Relaxed structures from a DFT study of these cases:
- B on Si's site with added H near the interface of HfO2/SiO2 on Si0.75Ge0.25(001) strained to Si
- B on Si's site near the interface of HfO2/SiO2 on Si0.75Ge0.25(001) strained to Si

They can include metastable forms and reference structures, such as a clean host or a free molecule. Learned potentials proposed many of the starting structures, and made any amorphous part.

A periodic cell (BGe22H5Hf33O130Si99, charge +1, net moment 1 μB), relaxed in r2SCAN:
290
Lattice="10.8885 0 0 0 10.8885 0 1.0626 -0.3853 38.1647" pbc="T T T"
O 2.838 2.762 0.085
O 8.308 8.131 0.141
Si 4.043 3.86 0.229
Si 9.471 9.268 0.213
Si 1.587 1.748 0.327
Si 1.993 7.054 0.298
Si 4.065 9.386 0.291
Si 7.201 6.976 0.409
Si 7.496 1.8 0.491
Si 9.137 3.57 0.494
Si 0.24 8.134 1.513
Si 8.505 0.048 1.648
Ge 2.818 0.054 1.553
Si 5.671 2.77 1.619
Ge 5.583 8.175 1.644
Ge 8.297 5.384 1.748
Si 3.062 5.501 1.65
Ge 0.061 2.75 1.774
Si 4.286 1.371 2.947
Ge 1.55 4.205 3.008
Si 9.802 6.785 2.972
Si 1.513 9.519 2.984
Ge 7.013 9.608 2.982
Si 6.908 4.087 3.149
Si 4.329 6.801 3.123
Si 9.758 1.29 3.186
Si 5.604 0.037 4.391
Ge 2.925 2.73 4.378
Si 8.338 2.71 4.446
Si 2.905 8.195 4.387
Ge 8.395 8.153 4.368
Si 0.192 5.5 4.453
Si 5.643 5.468 4.535
Si 0.25 10.84 4.487
Si 1.58 1.362 5.824
Si 6.968 1.362 5.769
Si 4.251 4.098 5.804
Si 9.726 4.09 5.8
Si 1.56 6.846 5.77
Si 7.035 6.825 5.847
Si 4.277 9.543 5.786
Si 9.733 9.513 5.79
Si 2.959 0.035 7.193
Ge 8.345 -0.005 7.161
Si 0.202 2.728 7.187
Ge 5.604 2.709 7.174
Ge 2.894 5.471 7.189
Si 8.405 5.466 7.202
Ge 11.062 8.141 7.194
Si 5.647 8.192 7.194
Si 9.726 1.362 8.544
Si 4.285 1.362 8.617
Si 1.534 4.097 8.582
Ge 6.99 4.112 8.567
Si 4.305 6.81 8.566
Si 9.725 6.793 8.629
Si 6.998 9.534 8.591
Ge 1.561 9.558 8.565
Si 11.024 -0.006 9.944
Si 2.942 2.786 9.94
Si 5.682 0.025 9.981
Ge 8.346 2.683 9.988
Si 11.098 5.445 9.998
Si 5.617 5.458 9.982
Ge 2.946 8.159 9.993
Si 8.352 8.177 9.969
Si 1.544 1.383 11.162
Si 9.687 4.105 11.309
Si 6.976 6.825 11.308
Si 4.363 9.536 11.315
Si 4.298 4.103 11.403
Si 1.573 6.79 11.394
Si 9.683 9.534 11.381
Si 6.986 1.347 11.452
Ge 2.944 0.081 12.55
Ge 11.048 2.655 12.588
Ge 8.287 5.439 12.736
Si 11.072 8.167 12.725
Si 8.322 -0.043 12.84
Si 5.672 2.767 12.837
Si 3.021 5.542 12.793
Ge 5.654 8.149 12.799
Ge 1.559 4.074 13.919
Si 1.642 9.559 13.915
Si 4.285 1.317 14.095
Si 9.736 1.328 14.092
Si 9.697 6.821 14.094
Si 6.874 4.236 14.275
Si 4.38 6.802 14.323
Ge 7.004 9.491 14.375
Si 2.629 2.479 15.248
Si 0.528 0.17 15.326
Si 8.643 3.011 15.327
Si 10.892 5.204 15.258
Si 3.268 8.7 15.389
Si 5.033 10.4 15.431
B 5.891 5.812 15.544
Si 8.15 7.737 15.642
O 1.552 1.365 15.779
O 9.795 4.093 15.831
O 6.96 6.668 15.938
H 0.759 5.828 16.366
O 3.09 3.257 16.605
O 8.134 2.202 16.667
O 5.187 5.361 16.729
O 11.16 10.231 16.726
H 5.285 -0.051 16.836
O 2.452 8.624 16.857
O 8.822 7.999 17.137
Si 1.253 9.352 17.694
Si 2.596 3.372 18.134
Si 5.293 4.594 18.095
Si 7.881 2.681 18.181
O 6.506 3.56 18.152
O 1.082 3.979 18.244
O 10.004 5.883 18.198
Si 9.756 7.479 18.36
O 11.176 8.247 18.393
O 9.251 3.421 18.675
O 3.855 4.259 18.75
O 2.703 1.927 18.821
Si 10.51 4.467 18.824
O 1.938 10.273 18.84
H 6.576 6.303 18.984
O 7.441 1.466 19.125
O 5.957 5.651 19.354
Si 2.051 0.75 19.705
O 8.941 7.722 19.784
O 11.436 1.276 20.059
O 6.633 10.06 20.177
Si 7.513 0.533 20.43
O 10.74 4.713 20.396
O 9.107 0.246 20.613
Si 6.404 5.177 21.014
O 2.901 0.541 21.058
Si 10.369 1.029 21.222
O 7.826 4.494 21.155
Si 9.17 7.992 21.376
O 5.219 4.187 21.467
Hf 5.959 8.843 21.549
O 6.394 6.675 21.594
O 10.351 8.942 21.729
O 7.053 1.202 21.819
O 3.207 5.769 21.784
O 4.105 8.224 21.917
Hf 9.726 4.462 21.999
O 10.012 2.417 22.062
O 9.284 6.568 22.209
O 7.848 8.571 22.236
O 2.848 3.128 22.295
Si 3.845 4.379 22.304
O 1.516 7.697 22.311
O 11.013 0.273 22.505
Si 2.991 7.206 22.493
O 5.296 10.334 22.766
Hf 3.159 1.021 22.953
O 11.285 4.809 23.299
Hf 0.667 9.233 23.286
Hf 7.596 6.691 23.513
O 2.565 9.945 23.47
Hf 6.56 0.865 23.721
O 4.896 1.989 23.766
O 1.586 1.806 23.881
O 6.46 5.041 23.892
O 3.828 4.625 23.955
Hf 10.425 1.539 24.125
O 8.849 4.887 24.107
O 5.861 7.663 24.119
O 8.394 2.002 24.161
O 3.351 7.24 24.17
Hf 1.847 3.818 24.326
Hf 4.401 9.233 24.338
O 11.458 7.824 24.824
Hf 10.433 6.027 24.908
O 8.749 7.477 24.948
O 10.622 10.601 24.897
Hf 7.487 3.629 25.144
Hf 5.027 5.938 25.09
O 6.227 10.15 25.053
O 3.722 0.332 25.227
O 10.998 3.081 25.409
O 1.388 5.478 25.615
O 6.576 1.677 25.72
Hf 4.544 2.206 25.913
O 2.716 3.017 26.044
O 5.578 4.033 26.015
Hf 2.151 7.317 26.168
O 3.713 8.77 26.218
O 6.707 6.274 26.414
O 3.766 6.026 26.632
O 8.597 9.774 26.691
O 9.793 5.997 26.771
Hf 6.806 -0.249 26.932
O 1.454 0.781 27.002
O 7.985 3.761 27.036
Hf 8.297 7.598 26.951
O 1.273 9.12 27.031
Hf 10.514 10.427 26.955
Hf 3.005 10.473 27.092
O 9.921 1.461 27.184
Hf 0.928 2.718 27.318
O 4.695 0.865 27.517
O 6.496 8.798 27.71
Hf 6.502 4.92 28.007
O 1.948 6.902 28.22
O 9.961 7.942 28.189
O 7.269 1.13 28.351
O 10.381 3.92 28.354
Hf 8.866 2.502 28.53
O 4.913 3.63 28.519
O 2.242 3.781 28.468
Hf 3.369 5.465 28.632
O 8.002 6.181 28.677
Hf 9.938 5.854 28.921
O 5.219 6.37 28.977
O 2.754 9.726 29.041
O 10.612 10.334 29.029
Hf 0.823 8.51 29.144
Hf 5.6 1.883 29.355
O 0.914 1.867 29.494
O 7.287 3.483 29.543
Hf 5.762 8.309 29.546
O 5.417 10.47 29.805
O 3.731 1.507 30.042
O 11.07 6.925 30.267
O 9.268 1.891 30.42
Hf 2.348 2.961 30.356
O 2.928 5.096 30.521
O 7.373 8.18 30.528
Hf 10.89 0.49 30.743
Hf 3.624 10.362 30.682
O 9.522 4.678 30.885
O 4.399 8.46 31.038
O 0.885 9.358 31.048
O 5.834 2.523 31.381
Hf 7.914 3.249 31.546
O 1.938 0.858 31.747
O 1.041 3.699 31.788
Si 10.561 4.508 32.105
Si 7.698 8.398 32.097
O 3.48 3.369 32.232
O 7.064 4.933 32.226
Hf 11.15 7.868 32.312
O 9.865 0.103 32.428
O 2.383 7.209 32.408
O 9.16 7.838 32.363
O 7.451 9.95 32.45
Hf 2.503 5.182 32.609
Si 4.82 2.6 32.666
O 7.782 1.704 32.768
O 11.221 5.812 32.779
O 3.201 9.833 32.843
O 6.486 7.591 32.917
O 4.258 1.106 33.015
Si 8.389 0.247 33.068
Si 2.739 0.473 33.137
O 4.711 5.939 33.089
Hf 4.042 7.945 33.12
O 9.741 3.582 33.198
Si 6.361 5.936 33.246
O 5.428 3.314 34
O 11.183 8.719 34.098
O 1.917 0.777 34.455
O 2.427 5.183 34.568
O 8.241 0.059 34.69
O 7.168 5.832 34.66
Si 9.963 3.426 34.864
O 3.4 7.594 34.971
O 11.492 2.878 35.2
O 8.772 2.497 35.4
O 9.623 4.905 35.406
O 9.244 7.461 35.4
O 3.474 2.537 35.476
Si 5.1 2.792 35.53
Si 10.743 8.127 35.528
Si 1.941 1.958 35.579
Si 8.475 6.05 35.615
Si 2.424 6.43 35.597
Si 7.79 1.231 35.707
O 6.178 1.558 35.661
O 11.806 6.96 35.877
O 5.433 3.781 36.786
O 10.806 9.196 36.781
O 1.845 1.268 37.043
O 2.834 5.855 37.066
O 7.867 5.967 37.119
O 8.116 0.766 37.211
H 10.696 3.624 37.34
H 5.783 9.576 37.252
O 4.016 7.902 37.979

A periodic cell (BGe22H5Hf33O130Si99), relaxed in r2SCAN:
290
Lattice="10.8885 0 0 0 10.8885 0 1.0626 -0.3853 38.1647" pbc="T T T"
O 2.84 2.761 0.088
O 8.309 8.132 0.138
Si 4.046 3.858 0.236
Si 9.475 9.267 0.214
Si 1.59 1.746 0.338
Si 1.997 7.055 0.305
Si 4.068 9.387 0.302
Si 7.203 6.977 0.415
Si 7.499 1.8 0.5
Si 9.139 3.569 0.503
Si 0.242 8.134 1.516
Si 8.511 0.047 1.65
Ge 2.822 0.054 1.56
Si 5.673 2.77 1.625
Ge 5.586 8.175 1.649
Si 3.067 5.502 1.652
Ge 0.064 2.75 1.779
Ge 8.298 5.387 1.752
Si 4.29 1.372 2.957
Ge 1.555 4.206 3.014
Si 9.805 6.787 2.981
Si 1.516 9.518 2.99
Ge 7.018 9.609 2.988
Si 4.332 6.8 3.13
Si 9.763 1.289 3.191
Si 6.911 4.088 3.155
Si 5.61 0.037 4.393
Ge 2.928 2.732 4.379
Si 8.343 2.709 4.448
Si 2.909 8.194 4.391
Ge 8.4 8.156 4.37
Si 0.199 5.502 4.453
Si 5.646 5.468 4.541
Si 0.254 10.839 4.492
Si 1.585 1.363 5.828
Si 6.972 1.363 5.775
Si 4.252 4.098 5.812
Si 9.732 4.092 5.802
Si 1.564 6.846 5.777
Si 4.284 9.544 5.791
Si 9.737 9.515 5.8
Si 7.04 6.828 5.852
Si 2.965 0.037 7.192
Ge 8.351 -0.001 7.162
Si 0.206 2.73 7.186
Ge 5.607 2.708 7.172
Ge 2.898 5.474 7.191
Si 8.41 5.468 7.2
Ge 11.067 8.141 7.194
Si 5.653 8.194 7.197
Si 4.291 1.361 8.621
Si 9.731 1.367 8.551
Si 1.536 4.099 8.587
Ge 6.993 4.115 8.566
Si 4.311 6.812 8.572
Si 9.73 6.792 8.632
Si 7.004 9.539 8.597
Ge 1.57 9.558 8.567
Si 11.036 -0.003 9.93
Si 2.95 2.788 9.936
Si 5.687 0.027 9.986
Ge 8.35 2.695 9.977
Si 11.095 5.444 10.001
Si 5.624 5.458 9.974
Ge 2.957 8.164 9.987
Si 8.358 8.177 9.967
Si 1.551 1.385 11.159
Si 9.679 4.11 11.323
Si 6.982 6.822 11.311
Si 4.371 9.538 11.329
Si 4.306 4.107 11.403
Si 1.581 6.793 11.385
Si 9.695 9.539 11.371
Si 6.989 1.365 11.45
Ge 2.954 0.089 12.535
Ge 11.049 2.653 12.561
Ge 8.273 5.44 12.741
Si 11.093 8.179 12.707
Si 8.341 -0.022 12.815
Si 5.673 2.773 12.844
Si 3.018 5.54 12.78
Ge 5.66 8.135 12.793
Ge 1.56 4.062 13.898
Si 1.661 9.565 13.912
Si 4.287 1.318 14.095
Si 9.748 1.335 14.086
Si 9.731 6.813 14.073
Si 6.876 4.226 14.317
Si 4.373 6.792 14.328
Ge 7.014 9.522 14.345
Si 2.628 2.478 15.236
Si 0.534 0.168 15.308
Si 8.659 2.997 15.333
Si 10.911 5.194 15.251
Si 3.282 8.697 15.383
Si 5.041 10.397 15.427
B 5.753 5.682 15.491
Si 8.273 7.859 15.594
O 1.558 1.359 15.772
O 9.802 4.098 15.826
O 6.991 6.737 15.993
H 0.782 5.827 16.349
O 3.068 3.289 16.572
O 8.189 2.164 16.669
O 11.16 10.226 16.708
H 5.302 -0.06 16.832
O 5.207 5.403 16.764
O 2.467 8.636 16.851
H 6.839 6.77 16.95
O 8.839 8.032 17.14
Si 1.264 9.365 17.682
O 6.477 3.527 18.029
Si 2.601 3.398 18.111
Si 7.862 2.695 18.159
O 1.071 3.984 18.227
Si 5.336 4.657 18.185
O 10.016 5.902 18.172
Si 9.777 7.49 18.373
O 11.197 8.255 18.383
O 9.225 3.454 18.66
O 3.842 4.275 18.723
O 2.7 1.939 18.781
Si 10.501 4.477 18.808
O 1.944 10.29 18.824
O 7.439 1.493 19.129
O 5.98 5.597 19.36
Si 2.06 0.774 19.683
O 8.983 7.74 19.793
O 11.445 1.293 20.047
O 6.655 10.062 20.139
Si 7.525 0.536 20.412
O 10.729 4.725 20.379
O 9.123 0.248 20.587
Si 6.38 5.208 20.895
O 2.915 0.56 21.033
Si 10.378 1.033 21.207
O 7.819 4.546 21.194
Si 9.179 7.994 21.389
O 5.264 4.188 21.526
Hf 5.979 8.805 21.479
O 6.371 6.672 21.618
O 10.35 8.955 21.745
O 7.074 1.194 21.809
O 3.222 5.76 21.806
Hf 9.697 4.459 21.975
O 4.125 8.23 22.024
O 10.006 2.414 22.051
O 9.308 6.578 22.23
O 7.841 8.571 22.218
O 2.859 3.135 22.302
Si 3.881 4.372 22.318
O 1.528 7.699 22.306
O 11.031 0.281 22.489
Si 2.992 7.186 22.519
O 5.359 10.288 22.736
Hf 3.147 1.031 22.937
O 11.276 4.805 23.291
Hf 0.677 9.237 23.283
O 2.569 9.954 23.449
Hf 7.562 6.629 23.472
Hf 6.567 0.842 23.698
O 4.897 1.96 23.742
O 1.584 1.816 23.873
O 3.833 4.605 23.979
O 6.453 5.003 23.958
Hf 10.425 1.541 24.108
O 8.843 4.855 24.093
O 8.397 1.978 24.163
O 3.328 7.208 24.195
O 5.86 7.611 24.17
Hf 1.841 3.828 24.314
Hf 4.417 9.194 24.285
O 11.441 7.826 24.815
Hf 10.414 6.026 24.878
O 8.707 7.439 24.931
O 10.626 10.605 24.888
O 6.211 10.136 25.046
Hf 5.023 5.918 25.128
O 3.709 0.33 25.214
Hf 7.487 3.603 25.161
O 10.993 3.069 25.406
O 1.367 5.477 25.607
O 6.57 1.663 25.704
Hf 4.531 2.191 25.881
O 2.708 3.011 26.041
O 5.573 4.007 26.072
Hf 2.139 7.31 26.161
O 3.702 8.764 26.186
O 6.683 6.267 26.468
O 3.744 6.015 26.654
O 8.595 9.761 26.673
O 9.778 5.989 26.754
Hf 6.81 -0.254 26.913
Hf 8.286 7.577 26.93
Hf 10.511 10.418 26.943
O 1.449 0.772 27.003
O 1.268 9.115 27.023
O 7.982 3.75 27.054
Hf 3.009 10.465 27.064
O 9.916 1.45 27.187
Hf 0.928 2.711 27.305
O 4.681 0.879 27.51
O 6.486 8.807 27.713
Hf 6.496 4.909 28.038
O 1.928 6.893 28.221
O 9.961 7.934 28.173
O 7.258 1.125 28.345
O 10.379 3.909 28.351
Hf 8.866 2.491 28.531
O 2.233 3.779 28.468
O 4.896 3.655 28.596
Hf 3.364 5.464 28.643
O 8.01 6.165 28.694
Hf 9.943 5.849 28.903
O 5.21 6.379 28.996
O 2.759 9.712 29.024
O 10.608 10.326 29.026
Hf 0.819 8.504 29.133
Hf 5.589 1.872 29.359
O 0.912 1.861 29.503
Hf 5.756 8.317 29.545
O 7.288 3.464 29.555
O 5.401 10.474 29.814
O 3.719 1.499 30.05
O 11.055 6.929 30.268
O 9.265 1.873 30.424
Hf 2.346 2.961 30.353
O 2.894 5.103 30.53
O 7.37 8.191 30.526
Hf 10.888 0.482 30.739
Hf 3.598 10.353 30.676
O 9.526 4.658 30.89
O 4.393 8.46 31.044
O 0.903 9.353 31.041
O 5.84 2.499 31.393
Hf 7.917 3.236 31.549
O 1.936 0.847 31.756
O 1.044 3.68 31.805
Si 10.565 4.495 32.11
Si 7.699 8.395 32.095
O 3.491 3.373 32.224
O 7.063 4.921 32.23
Hf 11.152 7.861 32.302
O 9.87 0.087 32.431
O 2.381 7.204 32.415
O 9.16 7.835 32.36
O 7.452 9.944 32.464
Hf 2.502 5.175 32.614
Si 4.821 2.593 32.67
O 7.795 1.698 32.781
O 11.222 5.805 32.776
O 6.488 7.583 32.913
O 3.2 9.828 32.854
O 4.25 1.108 33.036
Si 8.396 0.238 33.077
Si 2.737 0.467 33.145
O 4.712 5.934 33.093
Hf 4.042 7.942 33.118
O 9.745 3.577 33.21
Si 6.362 5.929 33.246
O 5.428 3.31 34.005
O 11.183 8.71 34.094
O 1.914 0.772 34.464
O 2.428 5.18 34.575
O 8.251 0.054 34.7
O 7.171 5.829 34.66
Si 9.966 3.424 34.874
O 3.403 7.592 34.974
O 11.494 2.875 35.211
O 8.775 2.494 35.411
O 9.625 4.903 35.415
O 9.246 7.457 35.401
O 3.475 2.532 35.483
Si 5.102 2.786 35.535
Si 10.745 8.124 35.526
Si 1.943 1.952 35.589
Si 8.475 6.048 35.619
Si 2.428 6.429 35.602
Si 7.794 1.227 35.715
O 6.181 1.552 35.663
O 11.808 6.958 35.879
O 5.437 3.776 36.79
O 10.808 9.194 36.779
O 1.849 1.262 37.051
O 2.837 5.857 37.071
O 7.865 5.969 37.122
O 8.116 0.765 37.219
H 10.696 3.621 37.348
H 5.786 9.577 37.262
O 4.017 7.905 37.983

A periodic cell (BGe22H5Hf33O130Si99), relaxed in r2SCAN:
290
Lattice="10.8885 0 0 0 10.8885 0 1.0626 -0.3853 38.1647" pbc="T T T"
O 2.843 2.74 0.087
O 8.313 8.109 0.142
Si 4.045 3.84 0.248
Si 9.473 9.249 0.229
Si 1.59 1.728 0.344
Si 1.995 7.038 0.316
Si 4.068 9.366 0.311
Si 7.202 6.959 0.427
Si 7.497 1.781 0.51
Si 9.137 3.549 0.513
Si 0.241 8.115 1.528
Ge 2.82 0.034 1.567
Si 5.672 2.749 1.635
Si 8.506 0.027 1.66
Si 3.063 5.482 1.662
Ge 5.586 8.155 1.66
Ge 0.065 2.729 1.787
Ge 8.297 5.366 1.761
Si 4.29 1.349 2.967
Ge 1.555 4.182 3.025
Si 9.805 6.763 2.991
Si 1.517 9.496 3.001
Ge 7.018 9.586 3.001
Si 4.333 6.777 3.139
Si 9.764 1.266 3.199
Si 6.912 4.064 3.165
Si 5.609 0.013 4.404
Ge 2.929 2.708 4.389
Ge 8.399 8.131 4.381
Si 2.91 8.171 4.401
Si 8.345 2.684 4.458
Si 5.646 5.443 4.549
Si 0.199 5.478 4.464
Si 0.253 10.816 4.501
Si 1.586 1.338 5.838
Si 6.975 1.336 5.786
Si 4.254 4.074 5.822
Si 9.734 4.065 5.814
Si 1.565 6.821 5.788
Si 4.285 9.518 5.803
Si 9.738 9.489 5.809
Si 7.041 6.8 5.862
Si 2.966 0.011 7.202
Ge 8.35 -0.032 7.174
Si 0.209 2.703 7.199
Ge 5.612 2.686 7.179
Ge 2.898 5.447 7.202
Si 8.413 5.44 7.211
Ge 11.066 8.114 7.203
Si 5.653 8.163 7.206
Si 4.296 1.337 8.624
Si 9.732 1.337 8.56
Si 1.539 4.071 8.601
Ge 6.997 4.088 8.579
Si 4.312 6.783 8.586
Si 9.733 6.763 8.645
Ge 1.568 9.53 8.575
Si 7.007 9.499 8.608
Si 11.033 -0.036 9.941
Si 2.96 2.762 9.946
Si 5.689 -0.005 9.981
Ge 8.354 2.663 9.986
Si 5.629 5.432 9.988
Si 11.099 5.417 10.018
Ge 2.952 8.136 9.995
Si 8.359 8.135 9.987
Si 1.558 1.355 11.157
Si 9.676 4.082 11.337
Si 6.981 6.783 11.343
Si 4.369 9.515 11.324
Si 6.997 1.318 11.447
Si 4.32 4.076 11.418
Si 1.586 6.764 11.406
Si 9.699 9.498 11.385
Ge 2.95 0.056 12.54
Ge 11.068 2.632 12.558
Si 11.085 8.136 12.735
Si 8.334 -0.073 12.822
Si 5.691 2.723 12.841
Ge 8.285 5.403 12.78
Si 3.042 5.521 12.797
Ge 5.659 8.137 12.792
Ge 1.57 4.048 13.902
Si 1.659 9.537 13.924
Si 4.289 1.292 14.09
Si 9.781 1.277 14.059
Si 9.703 6.802 14.116
Si 6.866 4.16 14.34
Si 4.384 6.805 14.332
Ge 7.015 9.48 14.369
Si 2.642 2.465 15.232
Si 10.908 5.171 15.244
Si 0.553 0.151 15.315
Si 8.708 2.935 15.283
Si 3.28 8.691 15.397
Si 5.041 10.38 15.425
B 5.821 5.909 15.599
Si 8.153 7.742 15.637
O 1.569 1.353 15.781
O 9.819 4.044 15.824
O 6.966 6.671 15.933
H 0.788 5.777 16.353
O 3.099 3.26 16.587
H 6.525 3.702 16.629
O 8.252 2.1 16.673
O 11.17 10.243 16.733
H 5.294 -0.061 16.829
O 5.1 5.534 16.805
O 2.467 8.638 16.875
O 8.833 8.031 17.123
O 6.496 3.605 17.634
Si 1.26 9.364 17.699
Si 7.937 2.695 18.118
Si 2.603 3.372 18.112
O 1.083 3.976 18.237
Si 5.269 4.761 18.168
O 10.033 5.913 18.167
Si 9.753 7.503 18.348
O 11.179 8.264 18.397
O 9.223 3.493 18.662
O 3.849 4.254 18.749
O 2.708 1.929 18.806
Si 10.528 4.511 18.809
O 1.932 10.283 18.862
O 7.269 1.726 19.194
O 6.105 5.38 19.386
Si 2.056 0.768 19.71
O 8.962 7.737 19.78
O 0.56 1.314 20.072
O 6.622 10.179 20.144
Si 7.46 0.666 20.427
O 10.735 4.736 20.382
O 9.07 0.411 20.511
Si 6.397 5.162 20.971
O 2.908 0.572 21.065
Si 10.353 1.087 21.211
O 7.831 4.526 21.309
Si 9.176 8.009 21.363
Hf 5.976 8.849 21.448
O 5.254 4.171 21.582
O 6.357 6.672 21.588
O 10.34 8.985 21.708
O 7.041 1.283 21.843
O 3.236 5.781 21.809
Hf 9.734 4.498 22.006
O 4.134 8.256 22.021
O 10.019 2.46 22.079
O 9.314 6.61 22.232
O 7.827 8.587 22.185
O 2.836 3.16 22.336
O 1.532 7.726 22.287
Si 3.866 4.39 22.352
O 10.949 0.293 22.495
Si 2.996 7.212 22.514
O 5.382 10.299 22.739
Hf 3.135 1.053 22.97
O 11.295 4.853 23.313
Hf 0.663 9.251 23.267
Hf 7.561 6.655 23.464
O 2.553 9.972 23.452
Hf 6.556 0.868 23.727
O 4.888 1.985 23.768
O 1.557 1.824 23.881
O 3.817 4.633 24.005
O 6.455 5.033 23.961
Hf 10.407 1.549 24.132
O 8.851 4.877 24.107
O 8.385 1.992 24.179
O 3.325 7.234 24.189
O 5.862 7.63 24.17
Hf 1.83 3.84 24.342
Hf 4.416 9.209 24.281
O 11.44 7.842 24.803
Hf 10.407 6.05 24.9
O 8.695 7.454 24.937
O 10.622 10.608 24.896
Hf 5.026 5.943 25.137
O 6.194 10.153 25.063
O 3.695 0.354 25.213
Hf 7.486 3.627 25.166
O 10.984 3.09 25.42
O 1.359 5.495 25.636
O 6.564 1.68 25.725
Hf 4.529 2.209 25.91
O 2.701 3.019 26.056
O 5.571 4.028 26.068
Hf 2.137 7.329 26.163
O 3.7 8.782 26.182
O 6.678 6.279 26.479
O 3.742 6.037 26.658
O 8.581 9.773 26.682
O 9.767 6.008 26.771
Hf 6.792 -0.247 26.933
Hf 8.275 7.591 26.945
O 1.438 0.782 27.006
O 1.259 9.122 27.025
Hf 10.501 10.425 26.952
O 7.977 3.763 27.059
Hf 2.998 10.475 27.066
O 9.906 1.46 27.188
Hf 0.918 2.72 27.323
O 4.679 0.87 27.515
O 6.479 8.809 27.724
Hf 6.489 4.915 28.046
O 1.93 6.913 28.227
O 9.949 7.95 28.187
O 7.254 1.13 28.358
O 10.369 3.92 28.36
Hf 8.857 2.499 28.54
O 2.227 3.792 28.476
O 4.895 3.642 28.578
Hf 3.352 5.478 28.646
O 7.997 6.177 28.705
Hf 9.93 5.859 28.92
O 5.203 6.377 29.003
O 2.75 9.725 29.026
O 10.604 10.339 29.032
Hf 0.812 8.513 29.142
Hf 5.586 1.876 29.373
O 0.908 1.872 29.503
O 7.282 3.474 29.563
Hf 5.748 8.317 29.557
O 5.397 10.477 29.822
O 3.714 1.505 30.053
O 11.053 6.934 30.272
O 9.264 1.884 30.429
Hf 2.343 2.969 30.361
O 2.899 5.107 30.534
O 7.361 8.189 30.536
Hf 10.885 0.491 30.747
Hf 3.593 10.358 30.682
O 9.52 4.669 30.898
O 4.383 8.463 31.047
O 0.896 9.36 31.048
O 5.833 2.508 31.399
Hf 7.913 3.245 31.56
O 1.93 0.855 31.758
O 1.039 3.689 31.807
Si 10.559 4.502 32.118
Si 7.693 8.398 32.105
O 3.485 3.376 32.231
O 7.056 4.927 32.236
Hf 11.148 7.869 32.315
O 9.864 0.092 32.432
O 2.376 7.209 32.422
O 9.156 7.838 32.364
O 7.446 9.948 32.465
Hf 2.498 5.181 32.622
Si 4.815 2.598 32.679
O 7.788 1.7 32.782
O 11.218 5.812 32.783
O 6.482 7.588 32.924
O 3.192 9.832 32.855
O 4.246 1.109 33.033
Si 8.39 0.241 33.081
Si 2.731 0.472 33.149
O 4.706 5.939 33.098
Hf 4.034 7.946 33.132
O 9.74 3.579 33.213
Si 6.356 5.933 33.256
O 5.423 3.311 34.014
O 11.175 8.713 34.105
O 1.907 0.773 34.466
O 2.426 5.179 34.579
O 8.247 0.053 34.702
O 7.165 5.829 34.668
Si 9.962 3.421 34.881
O 3.396 7.59 34.981
O 11.491 2.873 35.213
O 8.77 2.491 35.411
O 9.62 4.901 35.418
O 9.239 7.454 35.406
O 3.471 2.529 35.484
Si 5.099 2.782 35.545
Si 10.738 8.12 35.538
Si 1.939 1.949 35.596
Si 8.47 6.044 35.629
Si 2.422 6.424 35.612
Si 7.79 1.223 35.722
O 6.178 1.547 35.664
O 11.801 6.951 35.878
O 5.435 3.767 36.801
O 10.805 9.184 36.792
O 1.847 1.253 37.054
O 2.829 5.846 37.077
O 7.861 5.958 37.13
O 8.115 0.756 37.222
H 5.787 9.554 37.27
H 10.688 3.597 37.353
O 4.019 7.883 37.989
